rhombohedral Be2Pd [R-3m] was studied in DFT-r2SCAN, where its heat of formation equals -0.41 eV per atom.
orthorhombic P [Cmcm] (non-spin-polarized) was studied in HSEsol, where its heat of formation equals 0.00 eV per atom. Experiment gives P (red) a formation enthalpy of -18 kJ/mol (relative to white P).
Within DFT-r2SCAN, Ba2HfO4 [I4/mmm] is found to have a heat of formation of -3.42 eV per atom.
Within DFT-r2SCAN, orthorhombic TaScO4 [Cmmm] is found to have a heat of formation of -3.43 eV per atom.
Within DFT-r2SCAN, orthorhombic Mo3O7F2 [Amm2] is found to have a heat of formation of -2.29 eV per atom.
Within r2SCAN+U, rhombohedral Ni3MgO7 [R-3] is found to have a heat of formation of -1.12 eV per atom.
CrB-type VB was studied in DFT-r2SCAN, where its heat of formation equals -0.92 eV per atom. Experiment gives it a formation enthalpy of -138.49 kJ/mol (298 K).
monoclinic FeCa6N5 [C2] was studied in DFT-r2SCAN, where its heat of formation equals -0.77 eV per atom.
Within DFT-r2SCAN, MgRhB [Fddd] is found to have a heat of formation of -0.36 eV per atom.
Within DFT-r2SCAN, anti-NiAs-type RhB is found to have a heat of formation of -0.43 eV per atom.
Within DFT-HSE06, hexagonal Ge2Si [P-62m] is found to have a heat of formation of 0.03 eV per atom.
Within DFT-HSE06, alumotantite (TaAlO4) is found to have a heat of formation of -3.04 eV per atom.